- Au$_7$Pd (space group Fm$\bar{3}$m), Ag substituting for Au (next to 12 Au), 3.57% Ag: OFR2 (remark: doubtful: the k-mesh, or the interpolation on it, may be too coarse) DOS within ~0.4 eV of E$_F$ 0.280 states/eV per atom
- HfTiN2 (space group P63/mmc): HISS DOS within ~0.4 eV of E$_F$ 0.045 states/eV per atom
- Hf$_2$Se$_3$Te$_3$Ti (space group P3m1): HSE06+D3(BJ) (remark: doubtful) DOS within ~0.4 eV of E$_F$ 0.155 states/eV per atom
- AsC$_2$SbZr$_4$ (space group P$\bar{6}$m2), neutral O in an interstitial position, 32-atom cell: LAK DOS within ~0.4 eV of E$_F$ 0.379 states/eV per atom
- Au$_3$Cu$_{13}$ (space group Amm2): r²SCAN+SOC DOS within ~0.4 eV of E$_F$ 0.283 states/eV per atom
- Cu$_2$Ti (space group Fd$\bar{3}$m), Sc substituting for Ti, 1 in 8: LDA DOS within ~0.4 eV of E$_F$ 1.241 states/eV per atom, electron spin polarization in an energy window around E$_F$ 25.52 %, net magnetic moment of the simulation cell (spin only) 9.801 Bohr magnetons, largest single-site spin moment (m$_{max}$) 0.954 Bohr magnetons
- Ba$_2$Ga$_3$GeZn$_4$ (space group C222), neutral vacant Ga site (5-fold site), 30-atom cell: r2SCAN DOS within ~0.4 eV of E$_F$ 0.422 states/eV per atom
- TiW (space group R3), Ta substituting for W (12-fold site), 1 in 16: PBEsol DOS within ~0.4 eV of E$_F$ 1.085 states/eV per atom
- Hf2Se3Te (space group Pm): rVV10 DOS within ~0.4 eV of E$_F$ 0.148 states/eV per atom
- ScCoFeSi2 (space group I-4m2), Os substituting for Fe, 1 in 5: LDA DOS within ~0.4 eV of E$_F$ 0.607 states/eV per atom
- C$_8$Ta$_5$Ti$_3$ (space group C222), Mg substituting for Ti (site 2 of 2), 1 in 6: HSE06 DOS within ~0.4 eV of E$_F$ 0.215 states/eV per atom
- δ-Al3Ni2 (space group P-3m1), Li substituting for Ni, 1 in 12: PBEsol DOS within ~0.4 eV of E$_F$ 0.285 states/eV per atom
- Pd$_5$Si$_2$Y$_2$ (space group P4/mmm), neutral Ar in an interstitial position, 36-atom cell: PBEsol DOS within ~0.4 eV of E$_F$ 0.335 states/eV per atom
- BaIn$_4$Zn (space group P2$_1$/m), Eu substituting for Ba, 1 in 4: HSE06 DOS within ~0.4 eV of E$_F$ 0.358 states/eV per atom, electron spin polarization in an energy window around E$_F$ 0.44 %, net magnetic moment of the simulation cell (spin only) 7.069 Bohr magnetons, largest single-site spin moment (m$_{max}$) 7.020 Bohr magnetons
- LaMgNi$_2$Si$_2$ (space group P$\bar{3}$m1), neutral vacant La site, 24-atom cell: HSE06 DOS within ~0.4 eV of E$_F$ 0.427 states/eV per atom
- GaMn$_8$Ti$_3$ (space group P3m1), vanadium substituting for Ti (next to 1 Ga, 12 Mn and 3 Ti), 1 in 9: LDA DOS within ~0.4 eV of E$_F$ 1.164 states/eV per atom
- Ca$_5$CdCu$_2$ (space group I4/mcm), neutral vacant Cu site, 32-atom cell: HSEsol DOS within ~0.4 eV of E$_F$ 0.598 states/eV per atom
- MgRhRuSi (space group F$\bar{4}$3m), Sn substituting for Si, 1 in 8: r²SCAN+SOC DOS within ~0.4 eV of E$_F$ 0.344 states/eV per atom
- Ir$_3$Ni (space group P4/mmm): TM DOS within ~0.4 eV of E$_F$ 1.106 states/eV per atom
- Ba$_6$N$_6$OOs$_2$ (space group R$\bar{3}$): r2SCAN DOS within ~0.4 eV of E$_F$ 0.329 states/eV per atom, electron spin polarization in an energy window around E$_F$ 64.70 %, largest single-site spin moment (m$_{max}$) 0.459 Bohr magnetons
- Al$_3$Ca$_2$Pd (space group P6$_3$/mmc), Na substituting for Ca, 1 in 12: HSE06 DOS within ~0.4 eV of E$_F$ 0.334 states/eV per atom
- Mn5Si3-type Si$_3$Y$_5$: optB88-vdW DOS within ~0.4 eV of E$_F$ 0.671 states/eV per atom
- SbSc$_5$Te$_5$ (space group P$\bar{1}$): HISS DOS within ~0.4 eV of E$_F$ 0.323 states/eV per atom
- CaMg$_2$Zn$_9$ (space group C2/m), Hg substituting for Zn (site 2 of 3), 1 in 27: HSE06 DOS within ~0.4 eV of E$_F$ 0.250 states/eV per atom